Mo (Im-3m, #229), argon interstitial defect, most stable site, Ar next to 4 Mo, Ar taken from Ar gas by DFT (r2SCAN) (remark: not checked against measurements) -> solution energy without ZPE correction 12.87 eV, solution energy E_sol including zero-point energy 12.94 eV
non-crystalline Al₂O₃ with 7.2 surface OH groups per square nanometer, reaction MoCl5 → MoCl4* + Cl* at a full inhibitor layer of hexafluoroacetylacetone (enol) (bound by Hhfac + OH* → C5HO2F6* + H2O; 2.7 per nm²), 1.11 nm² cell, gas at 10 Pa by transition-state theory on r2SCAN+rVV10 (remark: not checked against measurements; a product has no bond to the surface, and might desorb; a surface atom is drawn up, over an unknown barrier; an unconfirmed saddle; one patch of a glass that a learned potential made; other bonds change too; the product can fall back, so it assumes a further step that takes 1 s; the slab has a lower form; with estimated vibrations) -> log10 of the net rate per site in s⁻¹ at 250 °C, ignoring competing reactions -16.1, log10 of the net rate per site in s⁻¹ at 400 °C, ignoring competing reactions -13.2, log10 of the net rate per site in s⁻¹ at 550 °C, ignoring competing reactions -12.9
aqueous conversion of [NiCl3(H2O)3] (octahedral, doublet) to [NiCl3(H2O)2] (square pyramidal, quartet), balanced by liquid water by PBE0-D3(BJ)/SMD//B3LYP-D4 with no outer waters (remark: not checked against measurements; spin-contaminated) -> Gibbs energy change under standard-state conditions at 25 °C 9.0 kJ mol⁻¹
amorphous In-Ga-Zn oxide (In:Ga:Zn = 10:1:1), O atom (of a hydroxyl; neighbours Zn at 2.08 Å (which has 4 O), In at 2.18 Å (5 O), In at 2.35 Å (6 O); H at 0.985 Å; 0.99 Å from the defect) at interstitial H (charge +1; as a hydroxyl; nearest metals In at 2.5 Å, In at 2.7 Å, Zn at 2.7 Å, In at 2.9 Å and In at 3.1 Å), 1 eV broadening, energy scale calibrated to ZnO's measured peak by LAK with a full core hole on r2SCAN geometries (remark: such values missed their lab check; a learned potential made the glass) -> rising-edge energy at 0.25 Mb in the O K-edge absorption spectrum 533.60 eV, centre of gravity of the oxygen K-edge X-ray absorption spectrum over 528–548 eV 539.07 eV, energy of the 1st of 2 peaks in the oxygen K-edge X-ray absorption spectrum 536.9 eV, O K-edge absorption peak energy (2nd of 2 peaks) 541.3 eV
MoSi₂ (I4/mmm, #139), free-standing 1.17 nm thick (001) film, 9 atomic layers, both faces Si-terminated and cut 1.29 Å above the next Mo layer, with 9.7 H atoms/nm² adsorbed in an ordered layer on the top face by DFT (r2SCAN) -> relaxed d_1,2 (top layer = 1) 1.332 angstrom, relaxed d_2,3 (top layer = 1) 1.250 angstrom, relaxed d_3,4 (top layer = 1) 1.321 angstrom
rearranged OH-terminated amorphous SiO₂ after adsorption of 1.4 HF/nm², 1.45 nm² cell by HSE06//r2SCAN+rVV10 (remark: a rebuilt layer, which a real surface needn't reach; one patch of a glass that a learned potential made) -> change in the vacuum level from the unmodified surface, with potentials aligned deep in the slab 0.24 eV
gaseous Zr(NMe2)2, name: bis(dimethylamido)zirconium by binary-encounter-Bethe (BEB) theory on Hartree-Fock orbitals with an ωB97M-V threshold (remark: not checked against measurements; its ionization threshold is unsure; Hartree-Fock's electronic state may differ from DFT's; a ground state's spin is unsure; spin-contaminated) -> electron-impact total ionization cross section (TICS) at 50 eV 20.2 Å², electron-impact total ionization cross section (TICS) at 70 eV 21.1 Å², electron-impact total ionization cross section (TICS) at 100 eV 20.3 Å², electron-impact total ionization cross section (TICS) at 200 eV 16.0 Å², electron-impact total ionization cross section (TICS) at 500 eV 9.31 Å², electron-impact total ionization cross section (TICS) at 1000 eV 5.63 Å²
RhAl (Pm-3m, #221), free-standing 3.13 nm thick (100) film, 21 atomic layers, both faces Al-terminated, 300 K, current along [011] by PBEsol on rescaled r2SCAN geometries (remark: not checked against measurements) -> ballistic-limit G/W (chemical potential shift Δμ = -0.2 eV) 15.6 G₀/nm, ballistic-limit G/W (chemical potential shift Δμ = -0.1 eV) 18.0 G₀/nm, ballistic-limit G/W (chemical potential shift Δμ = +0.1 eV) 22.3 G₀/nm, ballistic-limit G/W (chemical potential shift Δμ = +0.2 eV) 25.7 G₀/nm
rearrangement of Hf(NH₂)I₂* into Hf(HI)(NH)I* on the Hf/N termination of HfN(100) by harmonic transition-state theory on optB88-vdW//rev-vdW-DF2 (remark: the same calculation in rev-vdW-DF2 missed its lab check on barriers; the program warned about an electronic state) -> decadic logarithm of the forward rate coefficient in s⁻¹ at 200 °C -9.0, decadic logarithm of the forward rate coefficient in s⁻¹ at 300 °C -5.0, decadic logarithm of the forward rate coefficient in s⁻¹ at 400 °C -2.2, 300 °C reverse rate constant, log10(k/s⁻¹) 11.3
a-InGaZnO₄ model prepared by cooling at 3 K/ps, Zn atom (bonded to 5 O; 2.60 Å from the defect) at interstitial H (charge +1; as a hydroxyl; nearest metals Zn at 2.5 Å, Zn at 2.6 Å, In at 2.7 Å, Zn at 2.9 Å and Zn at 3.0 Å) by DFT (r2SCAN) (remark: such values missed their lab check; a learned potential made the glass) -> ⁶⁷Zn quadrupolar coupling constant C_Q 7.3 MHz, η (EFG) 0.60
amorphous indium-zinc oxide (1:1 In:Zn), In atom (bonded to 6 O; 3.96 Å from the defect) at an O vacancy (charge 0; the missing O was bonded to 2 In and 1 Zn; nearest metals In at 1.7 Å, Zn at 2.0 Å, In at 2.2 Å, In at 3.1 Å and Zn at 3.8 Å) by LAK on r2SCAN geometries (remark: such values missed their lab check, which had only other elements; a learned potential made the glass) -> ¹¹⁵In nuclear quadrupole coupling constant (C_Q) 40 MHz
Hf₂Pd₂In (P4/mbm, #127) by DFT (r2SCAN) (remark: not checked against measurements; the lattice has imaginary phonons at 295 K in one or more functionals) -> total Fermi surface area, summed over both spins 18.6 Å⁻², v_F (Fermi-surface average) 5.26 ×10⁵ m/s, Fermi-level DOS per atom 0.481 states/(eV atom)
surface reaction SiOC(CH₃)(CHC(CH₃)(O))(ads) → acac(ads) + Si(ads) on Ir(111), acac: acetylacetonate by optB88-vdW//rev-vdW-DF2 (remark: not checked against measurements) -> ΔE_rxn (species adsorbed separately) 0.30 eV
a (100) superlattice of rutile TiO2 and GeO2, 3 and 3 cation planes in turn, stress-free, space group P2/m by DD-PBE0 on r2SCAN+rVV10 geometries (remark: not checked against measurements) -> computed band gap E_g 3.23 eV
LiIrIn₂ (Fm-3m, #225), r2SCAN structure by LAK + Boltzmann transport with a constant mean free path (remark: the same calculation in r2SCAN missed its lab check) -> single-band carrier concentration at 295 K from the absolute value of the mean R_H 8.82 ×10²² cm⁻³, Hall mobility per nm of mean free path at 295 K 0.723 cm2/V·s
gaseous IrO2(OH)2, name: dihydroxodioxoiridium by PBE0-D3(BJ)//ωB97X-D3(BJ) (remark: not checked against measurements; the double hybrid and the other functionals disagree) -> anion vertical electron detachment energy (VEDE) 4.77 eV